Simulation summary

With r2SCAN+rVV10, we obtain for Mg₂In₄Se₃S₅ [Cm] a volumetric mass density of 4.57 g cm⁻³, a formation energy with respect to competing phases of 20 meV/atom and a cohesive energy of 3.68 eV atom⁻¹. With LDA, we obtain for InGeTe₂ [R3̄m] a volumetric mass density of 6.88 g cm⁻³, a formation energy with respect to competing phases of 15 meV/atom and a DOS at the Fermi level of 0.42 per eV per atom. Calculations on V₃CrCoB₄ [Cm] with r2SCAN yield a volumetric mass density of 6.34 g cm⁻³ and a DOS at the Fermi level of 0.501 per eV per atom. With PBEsol, we obtain for ScZr₄B₄C₃ [P3̄m1] a volumetric mass density of 5.94 g cm⁻³, a formation energy with respect to competing phases of 72 meV/atom and a DOS at the Fermi level of 0.15 per eV per atom. Calculations on OsGe2 [C2/m] with r2SCAN yield a volumetric mass density of 11.83 g cm⁻³, a formation energy with respect to competing phases of -11 meV/atom, a cohesive energy of 5.35 eV atom⁻¹ and a DOS at the Fermi level of 0.09 per eV per atom. Measurements on OsGe2 (C2/m) find a density of 11.9 g/cm³ (monoclinic, X-ray density). With r2SCAN, we obtain for BaMgAsH [P4/nmm] a volumetric mass density of 4.25 g cm⁻³, a formation energy with respect to competing phases of -31 meV/atom and a cohesive energy of 3.23 eV atom⁻¹. Calculations on AgTaTe2 [P63mc] with r2SCAN+rVV10 yield a volumetric mass density of 9.18 g cm⁻³, a formation energy with respect to competing phases of 150 meV/atom, a cohesive energy of 4.30 eV atom⁻¹ and a DOS at the Fermi level of 0.02 per eV per atom. With r2SCAN, we obtain for ScIr2O6 [P-31m] a volumetric mass density of 8.56 g cm⁻³, a formation energy with respect to competing phases of 110 meV/atom, a cohesive energy of 5.52 eV atom⁻¹ and a DOS at the Fermi level of 0.45 per eV per atom.